DFT results

formula, symmetry, theory, remark, largest site-resolved magnetic moment [μ_B], magnetic polarization J [T], abs(P(E_F)) [%], FM stabilisation energy against the most favourable competing order [meV per magnetic atom]
Ta2VOs, Fm-3m, r²SCAN, the magnetic order is undecided, 0.57, 0.00, 0.00, 0.0